First-principles data

| crystal | space group | functional | power factor S²σ at optimal electron doping at 600 K for a relaxation time of 10 fs [μW/(cm K²)] | (S²σ)_max for electron doping along the highest-PF axis (CRTA, τ = 10 fs, T = 600 K) [μW/(cm K²)] | maximum p-type power factor at 600 K (τ = 10 fs) [μW/(cm K²)] | (S²σ)_max for hole doping along the highest-PF axis (CRTA, τ = 10 fs, T = 600 K) [μW/(cm K²)] | electron conductivity effective mass at n = 10²¹ cm⁻³ and 600 K [m₀] | Seebeck coefficient at 600 K and an electron concentration of 10²¹ cm⁻³ in the constant relaxation time approximation [uV/K] |
|---|---|---|---|---|---|---|---|---|
| CSe2 | Cmce, no. 64 | Boltzmann transport at a constant relaxation time (r²SCAN's bands fitted to HSE06's, with spin-orbit coupling) | 30.5 | 70.9 | 22.4 | 35.1 | 1.73 | -137 |